First-principles data

r2SCAN run on Zr2MoPd (P4/mmm) finished: resistivity times mean free path along worst axis = 11.1 ×10⁻¹⁶ Ω m²